According to B2GP-PLYP-D3(BJ)//ωB97X-D3(BJ), the gas-phase dissociative electron attachment e⁻ + NbO(OMe)2 → NbO(OMe) + OCH3⁻ (remark: not checked against measurements) has an Eth (thermochemical, 0 K) of 3.49 eV.

According to LAK on r2SCAN geometries, an In atom (bonded to 6 O; 3.88 Å from the defect) at an O vacancy holding two H (charge +2; as one H on metal and a hydroxyl; the missing O was bonded to 1 Ga and 3 Zn; nearest metals Zn at 1.8 Å, Zn at 1.9 Å, Zn at 2.7 Å, Ga at 3.1 Å and In at 3.4 Å) in amorphous InGaZnO4 (remark: such values missed their lab check, which had only other elements; a learned potential made the glass; the sign means little, as η is near 1) has a C_Q(¹¹⁵In) of 156 MHz.

At the HSE06 level, the (H_{i} + N_{Ge}) complex in Ge-I (lowest formation energy configuration for each q) (remark: unreliable, as a carrier is only weakly bound) shows a strain derivative of the defect formation energy, dE_f/dε, for biaxial tension in the (001) plane, q = -1, EF at the VBM of 32 meV/%, a strain sensitivity of the defect formation energy under [110] uniaxial tensile stress, signed minimum over orientations (q = -1, Fermi level at VBM) of -23 meV/% and an upper limit over orientations of the formation energy vs. tensile strain slope, uniaxial stress along [110], charge -1, Fermi energy at the valence band edge of 54 meV/%.

At the r2SCAN+rVV10 level, tris(dimethylamino)(methyl)silane adsorbed on amorphous HfO2 with 6.7 OH/nm² (A = 1.19 nm² per cell) (remark: one patch of a glass that a learned potential made) shows an adsorption-induced change in cell dipole moment, positive with the positive end outward of 0.38 e Å, a ΔE_ZPE of adsorption of 0.10 eV and a ΔS_ads^harm at 250 °C, 1 bar of -225 J/(mol K).

At the HSE06 level, wurtzite AlN doped with Mg on 6.25% of cation sites and charge-compensated by vacancies on 2.08% of the N sites (unstressed, disorder represented by a single Al45Mg3N47 quasirandom cell) (remark: this method missed its lab check) shows a computed energy gap (counting any defect levels) of 2.71 eV.

According to r²SCAN, ZrO2 (polar orthorhombic Pca2₁) doped with Ca on 3.12% of the cation sublattice and charge-balanced by vacancies on 1.56% of O sites ((001) film, 0% biaxial strain, Zr31CaO63 SQS cell, single domain, axis 1 = long axis, axis 3 ∥ P (fluorite reference)) (remark: not checked against measurements) has a piezoelectric strain coefficient d33,f of a clamped thin film, normal to the film plane of -3.44 pm/V.

At the r²SCAN level, Si (Fd-3m) (sheared along [110] on (001), cell otherwise free to relax) shows a lowest Christoffel eigenvalue ρv² over all propagation directions at 24.5% shear strain of 17.4 GPa.

At the r2SCAN-D4/SMD//B3LYP-D4 with no outer waters level, the substitution of C2H3N3 for H2O in aqueous [Hg(H2O)6]²⁺ to form [Hg(C2H3N3)(H2O)5]²⁺ (ligand, in any protonation state: 1,2,4-triazole) (remark: the same calculation in ωB97M-V/SMD missed its lab check; the method's mean absolute error on like measurements is 8.8 log units) shows a common logarithm of the equilibrium binding constant at 25 °C of 3.1.

At the rev-vdW-DF2 level, one F atom in Pd(111) (substitutional site, top surface layer) (fluorine relaxes away from the ideal site) shows a height h of F above the top atoms of the bare surface of 1.38 Å, an off-centre displacement of the fluorine atom of 2.22 Å, a d_min(F–Pd) of 2.11 Å, a Bader charge on F of -0.58 e and a maximal displacement magnitude among host atoms of 0.08 Å.

According to ωB97M-V//r2SCAN+rVV10, the reaction N-H* + HfCl4 → N-HfCl3* + HCl (first ligand exchange) on NH2/NH-terminated β-Si3N4(10-10) (4.5 NH2 nm⁻², 4.5 NH nm⁻²) (A = 1.32 nm² per surface cell) (remark: not checked against measurements) has a binding energy before reaction (negative if bound) of -2.27 eV, an overall reaction energy, from separated reactants to separated products of -0.64 eV, a reaction energy for the lowest-energy site found, between separated reactants and separated products of -0.87 eV, an E(adsorbed products) − E(separated reactants), before desorption of -2.01 eV and a desorption energy of the gas-phase product of 1.37 eV.

According to r2SCAN with HSE06 band edges, the point defect B_{Al} in ordered Sc0.125Al0.875N (Cm) (ordered alloy, 4b site with 4 N nearest neighbors at an average distance of 1.89 Å, chemical potentials set to those of the pure elements) (remark: not checked against measurements) has a defect formation energy with EF halfway between the VBM and CBM of 2.63 eV and a stable charge state q at midgap EF of 0.00 e.

At the PBE0-D3(BJ)/SMD//B3LYP-D4 level, the aqueous cleavage of the Sn-O bond of Sn(OH)3-OIn(OH)2(H2O) (a cluster model of an oxide of In, Ga, Zn or Sn, such as IGZO or ITO) by H2O2 (keeping its O-O bond) (3 additional explicit H₂O, etchant at 1 mol L⁻¹, path starting with binding of the new group at the metal center) (remark: this method missed its lab check; in ωB97M-V/SMD it lies below a neighboring minimum, so is no barrier from that side; includes the metal's uptake of water; the metal may hold too few waters; forms with a further bridge, which can be much lower, were left out) shows a G(TS2) − G(separated reactants) for H transfer at 25 °C of -81.2 kJ mol⁻¹.

At the PBE0-D3(BJ)//ωB97X-D3(BJ) level, the gas-phase dissociative electron attachment e⁻ + CuCl(NH3) → Cu(NH3) + Cl⁻ (remark: not checked against measurements) shows an Eth (thermochemical, 0 K) of 1.36 eV.

According to rev-vdW-DF2, the CH2NH2 adsorbate on a Mo/Si-terminated (110) slab of tetragonal MoSi2 has a minimum bond length from adsorbed-species carbon to surface silicon of 1.96 Å, a minimum bond length from adsorbed-species nitrogen to surface molybdenum of 2.30 Å, a d(C–H) in the adsorbate of 1.10 Å, a d(C–N) in the adsorbate of 1.51 Å and a d(N–H) in the adsorbate of 1.02 Å.

According to PBEsol ΔSCF on r2SCAN+rVV10 geometries, an O atom (in C2F3O2; bonded to C; accepting 2 H bonds from O) of reacted CF3COOH (split into C2F3O2 (on Al) and H (on O)) on amorphous Al2O3 with 7.2 OH groups/nm² (θ = 0.90 nm⁻²) (remark: its lab check passed, but had no case like this; one small patch, and a learned potential made the glass; the surface is metastable, as it has a lower form; other products may be lower) has an O 1s binding energy (referenced to the vacuum level of the adsorbate-free surface, calibrated to one measured line) of 537.78 eV and an O 1s binding energy shift relative to the substrate peak of 1.74 eV.

According to r2SCAN+rVV10, hafnium substituting for aluminum at the 180-degree domain wall on (10-10) in wurtzite AlN (zigzag IDB*, defect charge +1 e, 1 defect/185 Å² of domain wall) (remark: not checked against measurements; uncorrected for its images' field, which can attract the wall) has a defect–domain-wall binding energy (positive = attractive) of 0.018 eV and a magnitude of ΔE between the domains on either side of the wall of 0.000 eV.

According to PBE0-D3(BJ)/SMD//B3LYP-D4, the attack of HCl in water that splits the Ga–N bond of [Ga(OH)3–NH2]⁻ (an anionic cluster modeling GaN in an alkaline environment) (3 extra explicit H2O, [preassociated etchant] = 1 M, via initial coordination of the entering group to the metal) (remark: this method missed its lab check; includes the metal's uptake of water; the metal may hold too few waters) has a ΔG(separated reactants → reactant complex) at 25 °C of -107.1 kJ mol⁻¹, a ΔG_TS1 relative to the sum of the isolated reactants (Ga–Cl bond making, T = 25 °C) of -96.3 kJ mol⁻¹, a ΔG of the intermediate vs. separated reactants (bond intact, new ligand other than H2O on the metal, 25 °C) of -100.1 kJ mol⁻¹, a ΔG of TS2 vs. separated reactants (Ga–N cleavage, 25 °C) of -70.3 kJ mol⁻¹ and a Gibbs free energy change from the separated reactants to the product complex at 25 °C of -90.9 kJ mol⁻¹.

According to scalar-relativistic Hartree-Fock, the sodium–aluminum neutral-atom pair in isolation (energies in the center-of-mass system, classical scattering by the repulsive branch of the lowest state identified) (remark: not checked against measurements) has a MTCS at 100 eV of 2.33 Å², a MTCS at 300 eV of 1.32 Å², a MTCS at 1000 eV of 0.531 Å² and a MTCS at 3000 eV of 0.211 Å².

According to HSE06 on r2SCAN geometries, an In atom (neighbours O at 2.05, 2.13, 2.15, 2.17 and 2.23 Å; nearest metal Ga at 2.89 Å; 2.36 Å from the defect) at an O vacancy (charge +1; the missing O was bonded to 3 In and 1 Ga; nearest metals Ga at 1.8 Å, In at 2.4 Å, In at 2.4 Å, In at 2.5 Å and Ga at 3.6 Å) in amorphous 2:1:2 indium-gallium-zinc oxide (remark: a learned potential made the glass; this form is never the stable one in HSE06) has a s-orbital spin population in the atom's PAW sphere of 0.003 electrons, a p-orbital spin population in the atom's PAW sphere of 0.001 electrons and a d-orbital spin population in the atom's PAW sphere of 0.002 electrons.

According to a collision-limit estimate on PBE0-D3(BJ), the gas-phase reaction Ge(NMe2)(OH)3 → Ge(OH)3 + NMe2 (remark: not checked against measurements) has an upper bound on log10(k∞/s⁻¹) at 200 °C of -13.2, an upper bound on log10(k∞/s⁻¹) at 300 °C of -7.5 and an upper bound on log10(k∞/s⁻¹) at 400 °C of -3.5.

At the LDA level, rutile TiO2 with 1 Al for Ti and 1 P for Ti in 16 formula units (lowest arrangement found, stress-free, space group P1, the ideal rutile cell's axes a ≤ b) (remark: not checked against measurements; the rutile cell can't hold a distortion that may lower it) shows a cell parameter a of 4.567 Å, a b lattice parameter of 4.583 Å, a c-axis length of 2.901 Å, a volume per f.u. of 30.36 Å3 and a maximum angular distortion of the unit cell from 90° of 0.6 °.

At the HSE06 level, an O atom (bonded to 3 Ga at 1.83 to 1.93 Å; 2.2 Å into the β-Ga2O3 from the interface) in a stack of amorphous SiO2 on β-Ga2O3(010) (remark: one small model of the interface) shows an IAO partial charge on O in the ground state of -0.77 e.

At the ωB97M-V/SMD//B3LYP-D4 level, the second transition state of HF-aided water attack on the silicon nitride model cluster Si(OH)3-NH2 in aqueous solution (Si–N cleavage pathway) (3 further explicit waters, etchant at 1 mol/L, associative path; at this point: Si-N breaks and H transfer) shows a Si–N(leaving group) Wiberg bond index of 0.20, an IAO partial charge of the central Si of 1.90 e and an IAO-derived partial atomic charge on the N being displaced of -0.82 e.

According to harmonic transition-state theory on r2SCAN+rVV10//rev-vdW-DF2, scission of Al(C2H5)2Br* into Al(C2H5)2* and Br* on γ-TiAl(110) terminated by Al (remark: the same calculation in rev-vdW-DF2 missed its lab check on barriers; the slab's lower magnetic state isn't used; a reactant or product has no intact minimum; further bonds break past the saddle) has a log10 of the forward rate constant in s⁻¹ at 200 °C of 11.0, a log10 of the forward rate constant in s⁻¹ at 300 °C of 11.3, a log10 of the forward rate constant in s⁻¹ at 400 °C of 11.5 and a log10 of the reaction probability per gas-surface collision at 300 °C of 0.0.

According to ωB97M-V/C-PCM//B3LYP-D4, the attack of two HF molecules in water that cleaves the Ga–N bond of Ga(OH)2(H2O)-NHGa(OH)2(H2O) (a molecular model of GaN) (3 extra explicit H2O, [preassociated etchant] = 1 M, via initial coordination of the entering group to the metal) (remark: this method missed its lab check; includes the metal's uptake of water; the metal may hold too few waters; forms with a further bridge, which can be much lower, were left out) has a ΔG(separated reactants → reactant complex) at 25 °C of -15.7 kJ mol⁻¹, a ΔG at 25 °C from the separated reactants to the first transition state (Ga–F bond formation with hydrogen transfer) of -8.0 kJ mol⁻¹, a G(first intermediate) − G(separated reactants) at 25 °C (intermediate with the bond intact and a new non-water group on the metal) of -34.4 kJ mol⁻¹, a ΔG_TS2 relative to the free reactants (Ga-F bond forming, T = 25 °C) of -14.4 kJ mol⁻¹, a ΔG(IM2) relative to isolated reactants (bond unbroken, new metal-bound group other than H₂O, T = 25 °C) of -71.1 kJ mol⁻¹ and a Gibbs free energy change from the separated reactants to the product complex at 25 °C of -75.6 kJ mol⁻¹.

According to DD-RSH-CAM, the point defect H_{i} in tetragonal rutile SnO2 (remark: this method missed its lab check) has a highest stable charge state of 1 e and a minimum stable charge q_min of 0.00 e.

According to r2SCAN+rVV10, the reaction Al (adatom) + Ga (top layer) → Al (top layer) + Ga (adatom) (incorporation of an adatom) on clean GaN(10-10) (1.32 nm² cell) has a Bader charge of the Al atom (as an adatom) of 0.94 e and a Bader charge of the Al atom (in the top layer) of 2.44 e.

At the r2SCAN+rVV10 level, the NO/C54-TiSi2(001) adsorption system with a bare substrate (non-dissociative adsorption, θ = 0.64 nm⁻²) (remark: the thin slab distorts; the surface is metastable, as it has a lower form; at best metastable, as a reacted form is lower in r2SCAN+rVV10) shows a min. d(N–Ti), adsorbate N to surface Ti of 2.09 Å, a min. d(O–Ti), adsorbate O to surface Ti of 1.93 Å, a min. d(N–Si), adsorbate N to surface Si of 1.87 Å and a maximum adsorption-induced N–O bond length change of 0.248 Å.

According to r2SCAN+rVV10, an antiparallel bilayer of SnS2 on H-MoTe2 sliding from AbA BaC to AbA CbA stacking (stacking sequence read from the bottom up, capital letters denote anions, lattice-matched by strain) (remark: not checked against measurements) has an in-plane lattice constant of 3.593 Å, a biaxial strain of the H-MoTe2 layer of 1.6 %, a biaxial strain ε applied to the SnS2 layer of -1.71 %, a shift in the vacuum electrostatic potential step, Δ(V_above − V_below) of 15.5 mV, a reversible 2D polarisation P⊥ (half the absolute change in perpendicular dipole moment per unit area) of 0.069 pC/m and an AbA BaC interlayer binding energy of 18.88 meV Å⁻².

At the r²SCAN level, carbon trapped by the ruthenium vacancy in RuAl (Pm-3m) (C coordinated by 2 Al and 3 Ru) shows a shortest C-Al interatomic distance of 1.92 Å, a shortest C-Ru interatomic distance of 1.94 Å, an offset of the carbon atom from the closest occupied aluminum site (perfect-crystal position) of 1.50 Å and an off-centre distance of C from the nearest Ru vacancy site of 2.2 Å.

At the HISS + transition-state theory with r2SCAN prefactors level, H_i defect in amorphous In-Ga-Zn oxide, cation ratio In:Ga:Zn = 5:1:6 (N = 162 atoms, sample 2) (remark: a learned potential made the glass; the activation energy is too high, to judge by measurements) shows a log10 D (cm²/s) at 100 °C, q = +1 of -16.1, a log10 D (cm²/s) at 200 °C, q = +1 of -12.7, a log10 D (cm²/s) at 300 °C, q = +1 of -10.6 and a log10 D (cm²/s) at 400 °C, q = +1 of -9.3.

According to transition-state theory on rev-vdW-DF2//r2SCAN+rVV10, the reaction [C6H17N2Si]* + RuCp2 → C5H5* + [C6H17N2Si]Ru(C5H5)* (RuCp2 = bis(cyclopentadienyl)ruthenium) at a full inhibitor layer of bis(dimethylamino)dimethylsilane (bound by SiMe2(NMe2)2 → SiC6H17N2* + ½ H2; 1.9 per nm²), less one molecule per cell, on clean Ru(0001) surface (1.57 nm² supercell, gas pressure 10 Pa) (remark: not checked against measurements; from a constrained structure, not a true saddle; the product can fall back, so it assumes a further step that takes 1 s; with estimated vibrations) has a common logarithm of the net per-site reaction rate in s⁻¹ at 150 °C, competition from other reactions ignored of -14.8, a common logarithm of the net per-site reaction rate in s⁻¹ at 250 °C, competition from other reactions ignored of -14.6 and a common logarithm of the net per-site reaction rate in s⁻¹ at 350 °C, competition from other reactions ignored of -14.4.